r²SCAN predicts that FeCo6P4 (P-6m2) (remark: not the ground state) has a density of states within about 0.4 eV of the Fermi energy of 0.581 states/eV per atom, a spin polarisation in the vicinity of the Fermi level of -39.70 % and a highest spin moment of any atom of 3.015 μ_B.